Relaxed structures from a DFT study of randomly placed Cu atoms on Ru sites in Ru (P63/mmc); 12.0 per 100 lattice sites

They can include metastable forms, forms that only their symmetry keeps from distorting, and reference structures, such as a clean host or a free molecule. Many lattices were held, and may come from another functional. Learned potentials proposed many of the starting structures, and made any amorphous part.

A periodic cell (23 Cu and 169 Ru atoms), relaxed in PBEsol with the lattice free:
192
Lattice="5.3316 -9.2431 -8.4588 10.6659 0.0002 8.4603 -5.3398 -9.2569 8.4687" pbc="T T T"
Ru 5.315 -10.788 -5.273
Ru 3.994 -8.481 -5.29
Cu 6.682 -8.477 -5.288
Ru 2.663 -12.322 -3.167
Ru 5.345 -12.319 -3.171
Ru 3.989 -10.019 -3.166
Ru 6.671 -9.98 -3.177
Ru 9.335 -10.001 -3.185
Ru 2.683 -7.703 -3.171
Ru 5.371 -7.733 -3.179
Cu 8.002 -7.678 -3.189
Ru 4.003 -5.393 -3.153
Ru 2.646 -15.398 -1.054
Ru 1.321 -13.119 -1.071
Ru 4.01 -13.078 -1.051
Ru 6.664 -13.099 -1.072
Ru 2.665 -10.79 -1.068
Ru 5.322 -10.794 -1.08
Ru 8.008 -10.806 -1.058
Cu 10.681 -10.778 -1.059
Ru 1.353 -8.47 -1.061
Ru 3.988 -8.487 -1.068
Cu 6.674 -8.484 -1.057
Ru 9.312 -8.472 -1.059
Cu 11.98 -8.499 -1.074
Ru 2.673 -6.183 -1.051
Ru 5.342 -6.181 -1.064
Cu 1.326 -3.858 -1.055
Ru 4.015 -3.862 -1.052
Ru 8.016 -6.195 -1.017
Ru 2.658 -16.943 1.045
Cu -0.009 -12.337 1.046
Ru 9.355 -9.995 1.043
Ru 0.006 -7.712 1.047
Ru 5.32 -7.711 1.046
Ru 4.012 -5.397 1.038
Ru 6.652 -5.415 1.01
Ru 5.355 -3.071 1.046
Ru 1.334 -0.775 1.022
Ru 0.002 -16.971 1.053
Ru 1.334 -14.636 1.084
Ru 3.999 -14.646 1.07
Ru 6.661 -14.62 1.092
Ru 2.678 -12.32 1.054
Ru 5.326 -12.337 1.079
Cu 8.021 -12.319 1.085
Cu 10.638 -12.337 1.067
Ru 1.343 -10.038 1.094
Cu 4.005 -10.001 1.066
Ru 6.639 -10.019 1.08
Ru 11.968 -10.041 1.065
Ru 14.668 -10.012 1.074
Ru 2.668 -7.712 1.05
Ru 7.992 -7.738 1.083
Ru 10.649 -7.733 1.073
Ru 13.309 -7.716 1.058
Ru 1.333 -5.408 1.072
Ru 9.331 -5.396 1.057
Ru -0.007 -3.09 1.081
Ru 2.669 -3.082 1.08
Ru 3.986 -13.129 3.143
Cu 10.642 -10.803 3.148
Ru 3.999 -17.733 3.155
Ru -0.004 -15.415 3.182
Ru 2.667 -15.415 3.153
Ru 5.31 -15.418 3.185
Ru 7.998 -15.433 3.156
Ru -1.315 -13.125 3.195
Ru 1.343 -13.072 3.203
Ru 6.632 -13.081 3.198
Ru 9.317 -13.106 3.217
Ru 11.988 -13.111 3.211
Ru -0.009 -10.819 3.186
Ru 2.713 -10.789 3.184
Ru 5.322 -10.8 3.166
Ru 7.977 -10.79 3.189
Ru 13.313 -10.799 3.163
Ru -1.326 -8.477 3.169
Ru 1.341 -8.488 3.178
Cu 4.012 -8.463 3.194
Ru 6.654 -8.491 3.172
Ru 9.306 -8.453 3.176
Ru 12.008 -8.476 3.176
Ru 0.022 -6.172 3.18
Ru 2.672 -6.162 3.186
Cu 5.327 -6.173 3.162
Ru 8.003 -6.181 3.182
Ru 10.643 -6.17 3.162
Ru 13.331 -6.177 3.166
Ru 1.357 -3.872 3.166
Cu 6.659 -3.876 3.18
Ru -1.328 -3.837 3.185
Ru 3.997 -3.821 3.181
Ru 9.33 -3.843 3.161
Ru 2.675 -1.558 3.196
Ru 5.36 -1.518 3.182
Ru 5.298 -16.961 5.285
Cu 7.951 -16.959 5.326
Cu 4.007 -14.651 5.296
Cu 9.31 -14.671 5.282
Ru 1.338 -14.625 5.293
Ru 6.665 -14.634 5.289
Ru 11.985 -14.65 5.297
Ru -2.672 -12.359 5.279
Ru 0.022 -12.346 5.302
Ru 2.667 -12.344 5.312
Cu 5.298 -12.345 5.301
Ru 7.971 -12.325 5.274
Ru 10.633 -12.286 5.295
Ru 11.937 -10.053 5.301
Ru -1.315 -10.025 5.299
Ru 1.351 -10.03 5.297
Cu 4.023 -10.017 5.279
Ru 6.676 -10.034 5.286
Ru 9.355 -10.022 5.277
Ru -2.691 -7.712 5.285
Ru -0.007 -7.714 5.281
Ru 2.666 -7.701 5.33
Ru 5.33 -7.666 5.32
Ru 7.985 -7.726 5.289
Ru 10.666 -7.715 5.29
Ru -1.343 -5.396 5.29
Ru 1.337 -5.404 5.294
Ru 4.063 -5.369 5.284
Ru 6.632 -5.439 5.31
Ru 9.318 -5.358 5.293
Ru 11.986 -5.389 5.264
Ru 2.663 -3.087 5.311
Ru 5.326 -3.054 5.285
Ru 7.974 -3.081 5.306
Ru 10.663 -3.065 5.258
Cu 6.669 -0.737 5.316
Ru 9.326 -17.735 7.431
Ru 5.316 -15.42 7.396
Ru 8.006 -15.403 7.43
Ru 10.657 -15.42 7.433
Ru 1.318 -13.116 7.432
Ru 4 -13.141 7.444
Ru 6.65 -13.105 7.425
Ru 9.307 -13.136 7.393
Ru -2.669 -10.79 7.397
Ru -0.001 -10.796 7.414
Ru 2.685 -10.776 7.431
Ru 5.344 -10.799 7.437
Ru 7.978 -10.789 7.407
Cu 10.653 -10.8 7.432
Ru -4.016 -8.483 7.427
Ru -1.337 -8.496 7.416
Ru 1.341 -8.482 7.388
Ru 4.004 -8.489 7.379
Ru 6.671 -8.497 7.395
Ru 9.336 -8.458 7.411
Ru 0.024 -6.169 7.426
Cu 5.318 -6.158 7.44
Ru 7.983 -6.179 7.401
Ru 10.639 -6.171 7.397
Ru 2.663 -6.142 7.384
Ru 3.997 -3.822 7.397
Ru 6.648 -3.843 7.376
Ru 9.306 -3.841 7.402
Ru 8.003 -1.557 7.439
Ru 10.654 -1.543 7.407
Ru 6.657 -14.66 9.513
Ru 9.325 -14.656 9.528
Ru 2.644 -12.341 9.507
Ru 5.336 -12.326 9.524
Ru 7.997 -12.336 9.508
Ru -1.343 -10.036 9.54
Ru 1.331 -10.019 9.541
Ru 4 -10.018 9.515
Ru 6.664 -10.019 9.532
Ru 9.354 -10.024 9.539
Ru 0.006 -7.69 9.53
Cu 2.671 -7.697 9.495
Ru 5.317 -7.69 9.537
Ru 7.977 -7.706 9.519
Ru 6.662 -5.405 9.54
Ru 9.333 -5.391 9.516
Ru 7.996 -3.1 9.524
Ru 3.998 -5.383 9.552
Ru 6.643 -13.107 11.631
Ru 2.656 -10.78 11.627
Ru 5.324 -10.787 11.632
Ru 8.002 -10.787 11.626
Ru 1.343 -8.455 11.632
Ru 6.654 -8.486 11.638
Ru 5.327 -6.158 11.602
Ru 7.985 -6.154 11.633
Ru 3.932 -8.483 11.653
Ru 5.312 -7.712 13.748
Ru 3.986 -10.035 13.774
Ru 6.63 -10.012 13.756

A periodic cell (23 Cu and 169 Ru atoms), relaxed in PBEsol with the lattice free:
192
Lattice="-8.0156 9.256 -4.2411 -2.6619 4.6203 12.6875 10.6909 9.2599 0.0022" pbc="T T T"
Ru -5.369 10.792 -3.163
Cu -2.675 10.791 -3.201
Ru -4.006 13.108 -3.182
Ru -1.332 13.128 -3.17
Ru -0.03 15.441 -3.192
Ru 2.68 15.432 -3.188
Ru 1.344 17.738 -3.182
Ru -6.68 8.5 -3.144
Ru -4.017 5.416 -1.082
Ru 1.33 5.408 -1.085
Ru -5.352 7.707 -1.08
Ru -2.681 7.703 -1.084
Ru -0.02 7.718 -1.062
Ru -6.673 10.031 -1.075
Ru -3.97 10.045 -1.073
Ru 1.316 10.032 -1.061
Ru 6.66 10.049 -1.084
Ru -1.351 10.069 -1.075
Ru 4.039 10.063 -1.054
Ru -5.338 12.329 -1.082
Ru -2.688 12.294 -1.09
Ru 0.01 12.344 -1.09
Ru 2.678 12.356 -1.061
Ru 1.336 14.659 -1.066
Ru 3.999 14.679 -1.087
Ru 0.009 16.984 -1.07
Ru 2.692 16.97 -1.068
Ru -1.332 5.375 -1.019
Ru 2.661 7.71 -1.042
Ru 5.361 12.298 -1.05
Ru 8.007 12.356 -1.039
Cu -1.337 14.653 -1.047
Ru -1.333 3.854 1.038
Ru 5.353 6.189 1.024
Cu -1.364 8.508 1.037
Ru -8.05 10.795 1.033
Cu 7.993 10.811 1.035
Ru -6.637 13.08 1.04
Ru -4.006 13.108 1.027
Cu -1.34 13.109 1.022
Ru 1.34 13.122 1.04
Ru 4.006 13.106 1.043
Ru 2.665 15.432 1.044
Ru -1.314 17.729 1.04
Ru 1.346 17.737 1.028
Ru 0.026 1.538 1.087
Ru 1.318 3.858 1.061
Ru -2.675 6.174 1.057
Ru -0.029 6.15 1.057
Ru 2.682 6.17 1.059
Cu -6.658 8.49 1.079
Ru -4.025 8.481 1.074
Ru 1.33 8.498 1.053
Ru 3.979 8.484 1.054
Ru 6.68 8.483 1.057
Cu -5.357 10.784 1.076
Cu -2.685 10.784 1.069
Ru 0.006 10.804 1.067
Ru 2.64 10.817 1.051
Cu 5.357 10.793 1.081
Ru 6.675 13.143 1.06
Ru -2.675 15.436 1.065
Ru 0.023 15.444 1.072
Cu 5.325 15.46 1.051
Ru -0.028 7.746 3.14
Cu -6.664 10.032 3.14
Cu -5.337 12.31 3.15
Ru -8.017 12.351 3.121
Cu 2.708 16.978 3.148
Ru 0.016 3.094 3.199
Ru -4.026 5.417 3.175
Cu -1.326 5.411 3.179
Ru 1.355 5.392 3.15
Ru 4.008 5.398 3.176
Ru -5.337 7.704 3.211
Ru 2.663 7.692 3.178
Ru 5.344 7.727 3.158
Ru -2.663 7.75 3.156
Ru -3.981 10.016 3.194
Ru -1.329 9.994 3.2
Ru 1.343 10.001 3.178
Ru 4.027 10.016 3.192
Ru 9.307 10.041 3.168
Ru 6.729 10.055 3.197
Ru -2.666 12.329 3.175
Ru 2.685 12.342 3.173
Ru 8.019 12.302 3.154
Ru -0.006 12.36 3.181
Ru 5.344 12.358 3.192
Ru -3.987 14.649 3.168
Ru -1.323 14.636 3.162
Ru 1.336 14.643 3.162
Ru 4.041 14.652 3.168
Ru -2.666 16.97 3.16
Ru 0.01 16.965 3.174
Ru 1.342 19.271 3.156
Ru -1.333 3.879 5.277
Ru 2.706 6.144 5.297
Ru -2.662 6.171 5.296
Cu 0.014 6.162 5.265
Cu -3.984 8.489 5.279
Cu -1.329 8.452 5.312
Ru 1.343 8.467 5.286
Ru 4.012 8.463 5.286
Ru -7.994 10.787 5.277
Ru -5.339 10.8 5.276
Ru -2.656 10.799 5.275
Ru 0.009 10.783 5.292
Ru 2.686 10.788 5.256
Ru 5.346 10.802 5.275
Cu 8.021 10.819 5.298
Ru -9.354 13.147 5.252
Ru -6.654 13.079 5.279
Ru -3.998 13.096 5.291
Ru -1.337 13.099 5.272
Ru 1.337 13.081 5.251
Ru 4.016 13.116 5.26
Ru 6.705 13.144 5.286
Ru -5.331 15.414 5.278
Ru -2.66 15.428 5.275
Ru 0.009 15.429 5.273
Ru 2.684 15.429 5.308
Ru 5.372 15.4 5.277
Ru -3.997 17.739 5.278
Ru -1.347 17.734 5.29
Ru 1.391 17.74 5.281
Ru 4.006 17.752 5.289
Ru 0.02 20.049 5.267
Ru -1.3 5.394 7.401
Ru 1.349 5.394 7.415
Ru -5.298 7.712 7.397
Ru -2.701 7.712 7.427
Ru 0.023 7.693 7.425
Ru 2.671 7.701 7.377
Ru -6.671 10.041 7.38
Ru -3.994 9.98 7.394
Ru -1.332 10.01 7.417
Ru 1.343 10.009 7.38
Ru 4.023 10.018 7.406
Ru 6.713 10.036 7.416
Ru -8.003 12.332 7.375
Ru -5.323 12.329 7.393
Ru -2.649 12.345 7.387
Ru 0.013 12.332 7.39
Cu 2.686 12.34 7.391
Ru 5.367 12.337 7.385
Ru 8.045 12.318 7.417
Ru -6.656 14.636 7.378
Ru -1.321 14.64 7.386
Ru -4.012 14.655 7.374
Ru 1.349 14.652 7.37
Ru 4.016 14.662 7.378
Ru 6.688 14.659 7.399
Ru -5.329 16.964 7.394
Ru -2.665 16.963 7.402
Ru 0.03 16.957 7.401
Ru 2.697 16.953 7.377
Ru -1.321 19.305 7.385
Ru 1.356 19.285 7.395
Ru 0.019 21.591 7.4
Ru -2.667 6.157 9.496
Ru 0.009 6.162 9.501
Cu -3.987 8.486 9.532
Ru -1.306 8.477 9.508
Cu 1.344 8.478 9.517
Ru -8.005 10.807 9.503
Ru -5.346 10.783 9.505
Ru -2.674 10.813 9.508
Ru 0.012 10.817 9.512
Ru 2.679 10.811 9.52
Ru 5.344 10.817 9.502
Ru -6.668 13.085 9.508
Ru -3.996 13.103 9.541
Ru -1.327 13.079 9.512
Ru 1.336 13.102 9.544
Ru 4.01 13.099 9.547
Ru 6.703 13.118 9.514
Ru -2.652 15.422 9.511
Ru -0.015 15.427 9.514
Cu 2.673 15.419 9.494
Ru 5.356 15.431 9.524
Ru -1.322 17.742 9.509
Ru 1.37 17.734 9.507
Ru 4.032 17.745 9.512
Cu -1.326 5.393 11.628
Ru -2.674 7.704 11.638
Ru 1.337 9.994 11.649
Ru 4.02 10.02 11.633
Ru 2.669 12.346 11.62
Ru 5.363 12.34 11.631
Ru 6.681 14.661 11.628
Ru 0.021 7.709 11.652

A periodic cell (23 Cu and 169 Ru atoms), relaxed in PBEsol with the lattice free:
192
Lattice="1.3334 -2.3103 12.7175 -12.0199 -6.9405 0.0004 6.6725 -11.5581 -4.2409" pbc="T T T"
Ru -5.385 -16.935 -3.204
Ru -2.672 -16.93 -3.178
Ru -4.015 -14.627 -3.212
Ru -1.338 -14.639 -3.178
Ru 1.332 -14.646 -3.179
Cu -0.017 -12.304 -3.163
Ru 2.648 -12.312 -3.186
Ru 5.312 -12.318 -3.15
Ru 3.976 -10.012 -3.236
Ru -4.003 -17.724 -1.066
Cu -5.345 -15.43 -1.058
Ru -2.673 -15.41 -1.059
Ru -0.006 -15.393 -1.068
Ru -6.677 -13.141 -1.073
Ru -4.01 -13.082 -1.071
Ru -1.34 -13.097 -1.05
Ru 4.006 -13.1 -1.084
Ru -7.999 -10.827 -1.054
Ru -5.331 -10.787 -1.104
Ru -2.651 -10.826 -1.064
Cu 2.693 -10.797 -1.06
Ru -6.674 -8.479 -1.056
Ru -4.004 -8.482 -1.09
Ru 1.318 -8.474 -1.058
Ru 3.996 -8.487 -1.065
Ru -2.668 -6.165 -1.066
Ru 1.341 -3.86 -1.061
Ru 1.326 -13.105 -1.043
Ru -0.002 -10.781 -1.049
Cu 5.323 -10.776 -1.05
Ru -1.347 -8.472 -1.005
Ru -0.006 -6.169 -1.024
Ru 2.691 -6.19 -1.043
Ru -8.013 -12.352 1.05
Ru 0.001 -12.323 1.017
Ru 2.675 -12.329 1.049
Cu -4.012 -10.035 1.045
Ru -8.015 -7.723 1.047
Ru 0.013 -7.712 1.039
Ru 2.659 -7.74 1.046
Ru -4.006 -5.375 1.033
Ru -1.358 -5.407 1.039
Ru -5.356 -16.963 1.079
Ru -2.69 -16.946 1.064
Ru -6.675 -14.664 1.069
Ru -4.028 -14.662 1.084
Ru -1.348 -14.613 1.071
Ru 1.373 -14.641 1.052
Cu -5.342 -12.32 1.053
Ru -2.668 -12.33 1.073
Cu 5.336 -12.34 1.054
Ru -9.332 -10.024 1.058
Ru -6.689 -10.018 1.068
Ru -1.333 -10.012 1.059
Ru 1.307 -10.031 1.053
Ru 3.998 -9.99 1.089
Ru -10.692 -7.704 1.064
Ru -5.348 -7.701 1.069
Ru -2.671 -7.687 1.073
Ru -6.675 -5.406 1.052
Ru 1.347 -5.394 1.061
Ru -2.677 -3.074 1.082
Ru -0.007 -3.074 1.052
Ru -4.018 -17.748 3.144
Ru 0.014 -15.41 3.141
Ru 1.32 -3.84 3.147
Ru -0.012 -1.551 3.145
Ru -1.337 -17.699 3.155
Ru -5.362 -15.418 3.176
Ru -2.673 -15.426 3.16
Ru 2.67 -15.412 3.189
Ru -6.664 -13.111 3.195
Ru -3.995 -13.093 3.191
Ru -1.326 -13.087 3.185
Cu 1.323 -13.1 3.188
Ru 3.983 -13.095 3.195
Ru 6.651 -13.09 3.218
Ru -8.027 -10.823 3.17
Ru -5.32 -10.772 3.212
Ru -2.675 -10.792 3.191
Ru -0.005 -10.779 3.175
Ru 2.669 -10.797 3.178
Ru 5.325 -10.804 3.181
Ru -9.361 -8.469 3.192
Ru -6.685 -8.481 3.182
Ru -3.996 -8.489 3.166
Ru -1.33 -8.487 3.182
Cu 1.34 -8.487 3.174
Ru 3.997 -8.477 3.176
Ru -8.02 -6.166 3.176
Ru -5.343 -6.16 3.201
Cu -2.674 -6.164 3.19
Ru -0.001 -6.171 3.192
Ru 2.654 -6.169 3.165
Ru -3.998 -3.835 3.179
Ru -1.325 -3.844 3.18
Ru -4.037 -19.297 5.295
Ru -5.356 -16.952 5.292
Cu -2.689 -16.968 5.285
Ru 0.012 -16.937 5.301
Ru 4.03 -14.677 5.3
Ru -6.693 -14.632 5.289
Ru -4.005 -14.633 5.307
Ru -1.329 -14.644 5.28
Cu 1.33 -14.614 5.28
Ru -8.015 -12.352 5.264
Ru -5.335 -12.337 5.261
Ru -2.66 -12.346 5.298
Ru -0.031 -12.317 5.303
Ru 2.675 -12.329 5.311
Ru 5.324 -12.326 5.307
Ru -9.355 -10.025 5.302
Ru -6.699 -10.026 5.302
Ru -3.997 -10.023 5.296
Ru -1.325 -10.043 5.313
Ru 1.319 -10.03 5.306
Ru 4.001 -10.044 5.274
Ru -10.69 -7.719 5.287
Ru -8.009 -7.709 5.299
Ru -5.336 -7.709 5.287
Cu -2.665 -7.687 5.285
Ru 0.014 -7.728 5.293
Ru 2.638 -7.704 5.341
Ru -6.677 -5.387 5.291
Ru -4.005 -5.369 5.321
Ru -1.33 -5.39 5.317
Ru 1.34 -5.395 5.303
Ru -2.674 -3.098 5.275
Cu -0.021 -3.077 5.313
Ru -4.039 -17.697 7.45
Ru -1.34 -17.699 7.43
Ru -5.348 -15.415 7.382
Ru -2.669 -15.425 7.416
Ru 0.065 -15.38 7.43
Ru 2.635 -15.383 7.428
Cu -6.67 -13.117 7.429
Ru -4.008 -13.096 7.424
Cu -1.338 -13.106 7.435
Ru 1.344 -13.105 7.391
Ru 3.994 -13.084 7.408
Ru 6.663 -13.097 7.429
Ru -8.032 -10.792 7.408
Ru -5.346 -10.785 7.426
Ru -2.661 -10.782 7.408
Ru 0.003 -10.81 7.399
Cu 2.669 -10.775 7.429
Ru 5.34 -10.778 7.413
Ru -9.345 -8.49 7.416
Ru -6.678 -8.479 7.41
Ru -3.985 -8.488 7.428
Ru 1.31 -8.495 7.401
Ru 4.007 -8.478 7.408
Ru -5.339 -6.163 7.427
Ru -2.687 -6.165 7.396
Ru 0.022 -6.188 7.382
Ru 2.675 -6.172 7.426
Cu -1.326 -3.866 7.41
Ru 1.326 -3.848 7.438
Ru -1.335 -8.468 7.458
Ru -5.369 -16.973 9.545
Cu -6.676 -14.638 9.52
Ru -3.991 -14.642 9.535
Ru -1.359 -14.642 9.545
Cu -0.004 -12.33 9.532
Ru 2.655 -12.323 9.543
Ru -9.345 -10.035 9.539
Ru -6.699 -10.01 9.541
Ru -4.004 -10.015 9.547
Ru -1.348 -10.011 9.536
Cu 1.302 -10.023 9.544
Ru -8.009 -7.69 9.544
Ru -5.339 -7.712 9.545
Ru -2.67 -7.705 9.53
Ru 0.015 -7.717 9.537
Ru 2.67 -7.71 9.533
Ru -4.011 -5.393 9.538
Cu -1.325 -5.415 9.53
Ru 1.33 -5.402 9.535
Ru -0.058 -3.088 9.541
Ru -8.034 -12.351 9.561
Ru -5.338 -12.333 9.555
Ru -2.657 -12.338 9.559
Ru 3.975 -10.02 9.552
Ru -5.35 -6.144 11.65
Ru -8.039 -10.789 11.663
Ru -9.353 -8.471 11.656
Ru -6.685 -8.48 11.652
Ru -3.992 -8.465 11.666
Ru -2.663 -6.16 11.673
Ru -0.006 -6.161 11.681
Cu -1.343 -3.855 11.665
Ru 1.325 -3.85 11.653
